First-principles data

WC predicts that CuAuAl2Se4 (I-4) has an average volume per atom of 23.1 Å^3/atom.

SevenNet-l3i5 (machine-learned potential) gives rhombohedral MgY3N (#167) (remark: doubtful) an average volume per atom of 23.2 Å^3/atom.

EAM (force field) gives tetragonal Pt4AuCu (#123) an average volume per atom of 14.7 Å^3/atom.

r2SCAN+SOC predicts that rhombohedral Nb3V3IrAu (#146) has an average volume per atom of 15.6 Å^3/atom.

r2SCAN+D3(BJ) gives rhombohedral Ta2W2O11 (#166) an average volume per atom of 15.4 Å^3/atom.

HSEsol predicts that monoclinic Na2CdSiSe2S2 (#5) has an average volume per atom of 21.8 Å^3/atom.

DFT-PBEsol gives tetragonal ScMnPb (#129) an average volume per atom of 19.7 Å^3/atom.

DFT-r2SCAN predicts that orthorhombic TaMoRh8 (#65) has an average volume per atom of 14.3 Å^3/atom.

MACE-MPA-0 (machine-learned potential) gives Rh4CoNi5 (C2/m) an average volume per atom of 12.4 Å^3/atom.

PET-OMat-S (machine-learned potential) predicts that orthorhombic ordered ZrIn0.5Al0.5 (#47) has an average volume per atom of 20.8 Å^3/atom.

DFT-r2SCAN gives monoclinic Ca2Ag3In2 (#12) an average volume per atom of 24.1 Å^3/atom.

DFT-PBEsol gives rhombohedral ordered Mn3Si1.5Ge0.5 (#160) an average volume per atom of 12.5 Å^3/atom.

DFT-r2SCAN predicts that ScAg2InO4 (P-3m1) has an average volume per atom of 14.3 Å^3/atom.

PET-OMat-S (machine-learned potential) gives monoclinic Ta4CrRh (#10) an average volume per atom of 16.5 Å^3/atom.

MACE-MPA-0+D3(BJ) (machine-learned potential) gives tetragonal BeHgS2 (#122) an average volume per atom of 18.7 Å^3/atom.

DFT-r2SCAN predicts that trigonal RuCu2Al6 (#164) has an average volume per atom of 16.1 Å^3/atom.

DFT-PBEsol predicts that orthorhombic Zr3HfTi2Ge2P (#38) has an average volume per atom of 17.6 Å^3/atom.

AM05 gives cubic AlVO4 (#227) an average volume per atom of 11.0 Å^3/atom.

PET-OMAD-S (machine-learned potential) predicts that hexagonal Nb4GaC2P (#187) has an average volume per atom of 13.8 Å^3/atom.

r2SCAN+SOC gives Pt4Ag (C2/m) an average volume per atom of 15.6 Å^3/atom.

EAM (force field) predicts that trigonal Mo2Al (#164) has an average volume per atom of 16.7 Å^3/atom.

r2SCAN+D3(BJ) predicts that trigonal ordered Si0.5Ge0.5BiTe3 (#157) has an average volume per atom of 33.9 Å^3/atom.

DFT-r2SCAN predicts that tetragonal Ni6SnSe2 (#107) has an average volume per atom of 13.9 Å^3/atom.

DFT-PBEsol predicts that trigonal CaTlSbCl6 (#149) has an average volume per atom of 31.6 Å^3/atom.

DFT-PBEsol predicts that tetragonal SrRh2Ga2 (#129) has an average volume per atom of 18.6 Å^3/atom.

DFT-PBEsol predicts that cubic ordered Zr0.5Ti0.5Fe2Zn20 (#216) has an average volume per atom of 13.8 Å^3/atom.

MACE-MPA-0 (machine-learned potential) predicts that MnCoCuAl (F-43m) has an average volume per atom of 12.3 Å^3/atom.

DFT-r2SCAN predicts that Zr2CuZn6 (P-3m1) has an average volume per atom of 15.6 Å^3/atom.

DFT-PBEsol gives orthorhombic RhAsS (#31) an average volume per atom of 16.4 Å^3/atom.

EAM (force field) gives orthorhombic Ta7Mo (#65) an average volume per atom of 17.7 Å^3/atom.

DFT-PBEsol gives monoclinic ordered LuTe0.5Se0.25S0.25 (#10) an average volume per atom of 23.1 Å^3/atom.

DFT-r2SCAN predicts that RhCu5 (C2/m) has an average volume per atom of 11.9 Å^3/atom.